r2SCAN on HSE06 geometries gives the F-Cl pair (F_i–Cl_O) in monoclinic zirconia (charge -1, spin 1/2, on the O site with 3 Zr at a mean 2.09 Å, about C1 symmetry, nucleus: Zr with 7 O at 2.04 to 2.35 Å and 1 Cl at 3.26 Å, 4.01 Å from the atom with the most spin) (remark: hardly checked against measurements for such a metal; the orbital term is left out, and may be large; the isotropic part lacks core polarization; in a test radical the isotropic part was over 25% off the all-electron value) a b(⁹¹Zr) (axial hf coupling, A∥ = a + 2b) of 0.99 MHz.